Computed values

According to GGA-PBEsol, the (101) surface of Hf5MnSb2 (space group I4/mcm) (9.8 Å film) has a work function of 3.75 eV.